At the r2SCAN+rVV10//rev-vdW-DF2 level, the reaction cyclo[C(CH2CH3)(SiH2)CHCHCHCH]* → (EtCp)* + SiH2* on Ni/Si-terminated NiSi(010) (axes b < a < c) (remark: the same calculation in rev-vdW-DF2 missed its lab check) shows a transition-state energy relative to the adsorbed reactant of 0.80 eV.